clean (111) surface of iridium, band of the Ir-C stretch of CH3 bonded to Ir (one mode per cell) at the reacting site after the step GaMe3 → GaMe2* + Me*, cell covering 1.0 square nanometres by rev-vdW-DF2 (remark: such values missed their lab check in r2SCAN+rVV10; the product may have lower forms) → ν̃_harm 490 cm-1
amorphous multicomponent oxide with In, Ga and Zn cations in a mole ratio of 3:1:1, O atom (bonded to 4 In; 2.64 Å from the defect) at an O vacancy holding one H (charge +1; as H on metal; the missing O was bonded to 3 In and 1 Zn; nearest metals In at 2.1 Å, In at 2.2 Å, Zn at 2.6 Å, In at 2.7 Å and Zn at 2.9 Å) by DFT (r2SCAN) (remark: such values missed their lab check; a learned potential made the glass; the sign means little, as η is near 1) → C_Q(¹⁷O) 2.93 MHz, EFG tensor asymmetry 0.90
short-circuited W(110)/Hf0.5Zr0.5O2(001)/W(110) capacitor with a polar Pca2_1 film, 8 cation planes thick, ordered alloy, bcc W strained to fit the film, abrupt single-domain model, polarization counted from cubic fluorite, with 1/2 O removed and 1/2 N added for each outermost cation at its top interface by r²SCAN+rVV10 (remark: not checked against measurements; such voltages were far off in lab checks, mostly with the wrong sign) → (φn^top − φn^bottom)/e at zero displacement field -0.33 V
O vacancy near the interface of orthorhombic Hf0.5Zr0.5O2(100) on amorphous Al2O3, 2.8 Å into orthorhombic Hf0.5Zr0.5O2 from interface 2, site bonded to 2 Hf + 2 Zr by hybrid DFT (HSE06) (remark: one site in one model; this method missed its lab check) → ε(+2/+1) above the valence band of orthorhombic-phase Hf0.5Zr0.5O2 3.81 eV, (+2/+1) thermodynamic charge transition level referenced to the conduction-band minimum of orthorhombic Hf0.5Zr0.5O2, positive downward 1.75 eV, Fermi level above the amorphous Al2O3 VBM at which charge states +2 and +1 have equal formation energy 3.28 eV, Ec − E(+2/+1), amorphous Al2O3 2.16 eV, ε(+1/0) above the valence band of orthorhombic-phase Hf0.5Zr0.5O2 3.91 eV, (+1/0) thermodynamic charge transition level referenced to the conduction-band minimum of orthorhombic Hf0.5Zr0.5O2, positive downward 1.66 eV
hydroxylated hexagonal La2O3(0001), with 10.0 OH per nm², N atom (in C9H24HfN3; bonded to 2 C and Hf; accepting an H bond from O; one of 3 alike) of the adsorbed product of the step O-H* + Hf(NEtMe)4 → O-Hf(NEtMe)3* + HNEtMe, coverage 0.83 per nm² by r²SCAN ΔSCF on r²SCAN+rVV10 geometries (remark: not checked against measurements; one of several forms of this termination; the surface is metastable, as it has a lower form; the product may have lower forms) → ΔBE_initial-state(N 1s) vs. N bonded to 2 C and Hf in Hf(NEtMe)4(g) -0.76 eV
amorphous indium gallium oxide with an atomic In:Ga ratio of 3:1, O atom (bonded to 4 In; 3.34 Å from the defect) at interstitial H (charge +1; as a hydroxyl; nearest metals In at 2.5 Å, In at 2.7 Å, In at 2.9 Å, In at 3.2 Å and In at 3.3 Å) by DFT (r2SCAN) (remark: not checked against measurements; a learned potential made the glass; without the cell's charged background, about 0.2 eV higher per unit of positive charge; with the core hole its sign may differ) → initial-state oxygen 1s core-electron binding energy minus its mean value in the film without defects 0.00 eV, defect-induced initial-state shift in the O 1s binding energy of the same atom -0.06 eV
ordered Hf0.5Zr0.5O2 (Pc), silicon–fluorine complex (Si(Hf)–F(O)), polar orthorhombic phase, Hf and Zr in alternate (001) planes, charge +1, at a 3-fold site of O, C1 symmetry, local vibrational mode: the 2nd highest of 3, mainly a stretch of O-Si by DFT (r2SCAN) → fraction of the mode's kinetic energy on one O atom 1.63 Å from the defect Si atom 0.47, mode kinetic energy fraction on the defect Si 0.38, fraction of the mode's kinetic energy on one O atom 1.64 Å from the defect Si atom 0.11
N at the Mo(110)/bilayer graphene coincidence interface, solute density one per 1.12 nm², 16:22 coincidence cell, 6.2° rotation, graphene strained by -0.1% and -2.6% by r²SCAN+rVV10 (remark: not checked against measurements; an idealized interface, with no sites tried inside the graphene) → solute binding energy at the most stable site relative to an interstitial site in bulk Mo, negative if bound -1.65 eV
molybdenum (Im-3m), brittle cleavage on a (100) plane containing an interstitial helium layer, 1 He per 4 primitive in-plane unit cells (planar density 2.52 × 10¹⁴ cm⁻²), electrically neutral cell, fracture plane between layers initially 1.58 Å apart by DFT (r2SCAN) (remark: r2SCAN probably overstates the clean faces' magnetism) → cohesive stress at a rigid separation of 0.25 Å 22.3 GPa, cohesive stress at a rigid separation of 0.45 Å 29.5 GPa, cohesive stress at a rigid separation of 0.65 Å 31.4 GPa, cohesive stress at a rigid separation of 0.9 Å 29.3 GPa, cohesive stress at a rigid separation of 1.4 Å 21.4 GPa, cohesive stress at a rigid separation of 2.2 Å 10.2 GPa
ScBr3* + H* → ScBr2* + HBr* on ScSi(010) (axes c < a < b) with mixed Sc/Si termination by rev-vdW-DF2 (remark: this method missed its lab check; the path's real top is probably higher; probably too high; only an estimate, as no saddle converged; the top lies below the separated reactants or products) → barrier height from the separately adsorbed reactants 2.93 eV
GaN (hexagonal, P63mc) with 6.25% Ti occupancy on the Ga site (2.7×10²¹ cm⁻³), neutral-dopant supercell, cell held at the pristine r2SCAN lattice, mirror-only site symmetry, spin-orbit coupling omitted by LAK on r²SCAN geometries (remark: not checked against measurements; another form is close in energy, and other methods may prefer it; dopant states pin the Fermi level, so the carrier count is an estimate) → average energy above EV of the second-lowest majority-spin Ti d-derived level in the CB 4.65 eV, E − EV at the bottom of the second-lowest majority-spin Ti d conduction-band level 3.80 eV, top of the second-lowest spin-majority Ti d sub-band lying in the conduction band relative to the valence band maximum 5.97 eV, filling of the second-lowest majority-spin Ti d level in the conduction band 0.0 %, Ti-projected weight of the second-lowest majority-spin Ti d level within the conduction band 65 %
H interstitial near the Si(001) interface with Si2N2O, interface 1, 0.8 Å deep in a-Si2N2O, charge +1 with 1 Si neighbours, charge -1 with 1 Si neighbours, Fermi energy at the silicon valence-band top, H2-molecule reservoir by HISS (remark: one site in one model; includes a wider rearrangement of the stack; not checked against measurements) → E_f (q = +1) -0.47 eV, E_f (q = 0) 0.36 eV
reaction Sc(Me-amd)Cp2* → Sc(CH3NC(CH3)NCH2)Cp2* + H* on Al/Sc-terminated Al3Sc(111) precovered with 15.3 Al per nm², 2.03 nm² cell, Me-amd: N,N'-dimethylacetamidinate by harmonic transition-state theory on optB88-vdW//rev-vdW-DF2 (remark: the same calculation in rev-vdW-DF2 missed its lab check on clean surfaces' barriers; the surface itself rearranges; the layer rearranges into a higher form than its reference, and a lower one may exist; only an estimate, as no saddle converged; may be too fast, as any rise to the separated fragments isn't counted) → log10(k1/s⁻¹), forward step, T = 200 °C -2.7, log10(k1/s⁻¹), forward step, T = 300 °C -0.2, log10(k1/s⁻¹), forward step, T = 400 °C 1.6, log10 of the reactive sticking coefficient at 300 °C -8.4
a free-standing (001) film of 6 cation layers cut from polar orthorhombic (Pca21) HfO2, polar axis c, at -3% biaxial strain, bare, faces named by its polarization as cut by r²SCAN on r²SCAN+rVV10 geometries (remark: not checked against measurements; the film left that phase as it relaxed, and what it became depends on the search) → (E_slab − N·E_bulk)/(2A), with E_bulk at the same strain as the slab 1.401 J/m2
clean (111) surface of palladium, surface Pd atom (bonded to 9 Pd, and to C of the adsorbate; 0.1 Å above the adsorbate-free surface's top heavy atom; one of 2 alike) beside intact adsorbed Mo(CO)6, at a coverage of 0.95/nm² by RPBE ΔSCF on r²SCAN+rVV10 geometries (remark: its lab check passed, but had no case like this; at best metastable, as a reacted form is lower) → Pd 3d5/2 core-level binding energy (CLBE, Fermi-level reference, aligned to one measured peak) 335.84 eV, Pd 3d5/2 BE shift from the substrate signal 0.75 eV
anatase TiO2(001) fluorinated to 4.7 terminal F per nm², following replacement of 1.6 O per nm² with 2 F apiece, simulation cell with a 1.28 nm² cross-section parallel to the surface by HSE06//r²SCAN+rVV10 (remark: a rebuilt layer, which a real surface needn't reach) → energy of the highest occupied electronic state in the slab's upper half, with the vacuum level at zero -9.72 eV, local LUMO energy in the slab's upper half (vacuum level as zero) -5.79 eV
gas-phase reaction WH2(O)Cl2 + H2 → WH3(O)Cl + HCl by transition-state theory with Eckart tunneling on PW6B95-D3(BJ)//ωB97X-D3(BJ) (ωB97X-V for some structures) (remark: the same calculation in ωB97M-V missed its lab check on rates) → log10(k∞/cm³ molecule⁻¹ s⁻¹) at 100 °C -27.9, log10(k∞/cm³ molecule⁻¹ s⁻¹) at 200 °C -24.6, log10(k∞/cm³ molecule⁻¹ s⁻¹) at 300 °C -22.4, log10(k∞/cm³ molecule⁻¹ s⁻¹) at 400 °C -20.8
monoclinic (P21/c) Hf0.5Zr0.5O2 with Lu on 6.25% of the cation sites and compensating vacancies on 1.56% of the O sites, clamped to the polar phase's (001) plane at 0% biaxial strain, in its own lowest orientation, one quasi-random Hf15Zr15Lu2O63 cell by HSE06 on r²SCAN+rVV10 geometries (remark: not checked against measurements) → HOMO energy relative to the polar Pca2_1 film, anion-aligned -0.07 eV, CBM relative to the polar Pca21 film's CBM, anion-aligned 0.01 eV
the reaction AlCpCl2* → AlCl2* + (Cp)* on Al-terminated NiAl(100) by harmonic transition-state theory on rev-vdW-DF2 (remark: this method missed its lab check on barriers) → 300 °C reverse rate constant per site at unit coverages, log10(k/s⁻¹) 8.2, log10 of the reactive sticking coefficient at 300 °C 0.0
a bilayer of MoSiGeN4 (N-Ge-N-Mo-N-Si-N from the bottom) on WSi2N4 in AbBcBbA CbBaBbC stacking, sites lettered from the bottom, anions in capitals, strained to a common lattice by DFT (LDA) (remark: not checked against measurements) → energy above the AbBcBbA BaAcAaB stacking 39.12 meV per unit cell, interlayer distance between facing atomic planes 3.097 Å, electrostatic potential jump from the vacuum below to the vacuum above 538.3 mV, interlayer shear mode frequency in the rigid-layer approximation 6.9 cm-1, LB mode frequency (rigid-layer approximation) 21.0 cm-1
initially bare Al(100), after adsorbing 12.6 S per nm², 1.27 nm² cell by r²SCAN+rVV10 (remark: a rebuilt layer, which a real surface needn't reach; from a provisional projection) → ICOHP(S-Al), mean for added S bonded to 3 Al -4.75 eV, ICOBI_avg (S–Al) for added S with 3 S–Al bonds 0.67
a-SiO2 (4.1 OH/nm²), reaction O-H* + O-GaCl2* → (O)2GaCl* + HCl (later ligand exchange; following O-H* + GaCl3 → O-GaCl2* + HCl; the grafted Ga is bonded to one O and one OH of the surface), calculated in a cell of 1.45 square nanometers by r²SCAN+rVV10 (remark: one patch of a glass that a learned potential made; charges from the smooth valence density) → Bader charge QB (reacting Ga, TS) 1.78 e, Bader charge QB (reacting Cl, TS) -0.30 e
α-Al2O3(0001) bearing 15.3 bridging OH per nm² (hydroxylated), reaction O-GaMe2* + H2O → O-GaMe(OH)* + CH4 (co-reactant's ligand exchange; following O-H* + GaMe3 → O-GaMe2* + CH4; the grafted Ga is bonded to one O and one OH of the surface), calculated in a cell of 1.37 square nanometers by transition-state theory on RPBE//r²SCAN+rVV10 (remark: r2SCAN+rVV10 missed its lab check on barriers) → common logarithm of the reaction rate in s⁻¹ per open site under 1 Torr of reactant gas at 100 °C -8.9, common logarithm of the reaction rate in s⁻¹ per open site under 1 Torr of reactant gas at 200 °C -6.6, common logarithm of the reaction rate in s⁻¹ per open site under 1 Torr of reactant gas at 300 °C -5.0, common logarithm of the reaction rate in s⁻¹ per open site under 1 Torr of reactant gas at 400 °C -3.9, log10 of the rate constant (s⁻¹) for reaction from the adsorbed state at 100 °C -0.2, log10 of the rate constant (s⁻¹) for reaction from the adsorbed state at 200 °C 2.7
amorphous In-Ga oxide (In:Ga = 2:1), In atom (neighbours O at 2.08, 2.13, 2.16 and 2.20 Å; H at 1.99 Å; nearest metal Ga at 3.04 Å; 1.99 Å from the defect) at an O vacancy holding one H (charge +1; as H on metal; the missing O was bonded to 4 In; nearest metals In at 2.1 Å, In at 2.1 Å, In at 2.4 Å, In at 2.5 Å and Ga at 3.4 Å) by r²SCAN ΔSCF (remark: not checked against measurements; a learned potential made the glass; without the cell's charged background, about 0.2 eV higher per unit of positive charge) → ΔBE(In 3d) relative to the In mean in the defect-free film 0.38 eV